According to PBEsol, Ti2Cd [I4/mmm, no. 139] (using the Ti2Zn cell parameters) has a lowest optical phonon at the zone centre (negative if imaginary) of 187.8 cm⁻¹. According to HSEsol, DyPdBi [F-43m] (remark: not the ground state) has a lowest optical phonon at the zone centre (negative if imaginary) of 125.2 cm⁻¹. According to PET-MAD-S 1.6+D3(BJ) (machine-learned potential), PdPtSn2S8 [P-1] has a lowest optical phonon at the zone centre (negative if imaginary) of 80.19 cm⁻¹. At the MEAM (force field) level, CsCl-type CoAl (under +4.5% shear between [001] and [110]) shows a lowest optical phonon at the zone centre (negative if imaginary) of 263.3 cm⁻¹. As measured, AlN (P63mc) has a thermal conductivity of 170 W/(m K) (manufacturer's data). As measured, AlN (hexagonal, P63mc) has a thermal conductivity of 285 W/(m K). At the PBEsol level, AlN [R3m, no. 160] shows a lowest optical phonon at the zone centre (negative if imaginary) of 136.5 cm⁻¹, a mean lattice thermal conductivity at 300 K of 206.7 W/(m K), a lattice thermal conductivity across the c axis at 300 K of 229.6 W/(m K) and a mean lattice thermal conductivity at 300 K with a single isotope of each element of 206.9 W/(m K). At the PET-OMat-S (machine-learned potential) level, Mo3Cu2Al3 [P3m1, no. 156] shows a lowest optical phonon at the zone centre (negative if imaginary) of 93.37 cm⁻¹. According to PBEsol, RbTlBa2Br6 [R3, no. 146] has a lowest optical phonon at the zone centre (negative if imaginary) of 31.98 cm⁻¹, a mean electronic relative permittivity of 3.076, a long-wavelength refractive index (mean over directions) of 1.754 and a birefringence (extraordinary less ordinary index) of -0.024. According to HSE06, V6NiPt [Pm-3, no. 200] has a lowest optical phonon at the zone centre (negative if imaginary) of 104.6 cm⁻¹. At the PBEsol level, ZnSnF6 [Fm-3m, no. 225] shows a lowest optical phonon at the zone centre (negative if imaginary) of -57.77 cm⁻¹, a mean electronic relative permittivity of 2.202, a long-wavelength refractive index (mean over directions) of 1.484 and a birefringence (extraordinary less ordinary index) of 0.000. According to PBEsol, Pb2SnS2Se [P3m1, no. 156] has a lowest optical phonon at the zone centre (negative if imaginary) of 47.23 cm⁻¹. At the PET-OMat-S (machine-learned potential) level, CaPtGeSi2 [I4mm, no. 107] shows a lowest optical phonon at the zone centre (negative if imaginary) of 94.89 cm⁻¹. According to PBEsol, Hg4MgSeTe4 [R3m, no. 160] has a lowest optical phonon at the zone centre (negative if imaginary) of 15.55 cm⁻¹. At the PBEsol level, Pd2AgZn [P4/mmm, no. 123] shows a lowest optical phonon at the zone centre (negative if imaginary) of 114.6 cm⁻¹, a resistivity from phonons at 300 K (in the basal plane) of 2.739 μΩ cm, a resistivity from phonons at 300 K (along c) of 2.791 μΩ cm, an electron-phonon coupling constant λ of 0.108 and an electrons' mean free path at 300 K of 45.52 nm. At the r2SCAN level, SrNbNO2 [P4mm, no. 99] (under +4.5% shear between [100] and [001]) shows a lowest optical phonon at the zone centre (negative if imaginary) of 136.7 cm⁻¹, a mean electronic relative permittivity of 4.940 and a long-wavelength refractive index (mean over directions) of 2.223. According to PET-MAD-S 1.6 (machine-learned potential), Al3Ni2 [Immm, no. 71] ((100) biaxial strain, ε = -2%) has a lowest optical phonon at the zone centre (negative if imaginary) of 104.8 cm⁻¹. At the PBEsol level, AgCu2PS4 [Pmn21] (+2.4% uniaxial strain along [010], other dimensions held) shows a lowest optical phonon at the zone centre (negative if imaginary) of 43.20 cm⁻¹.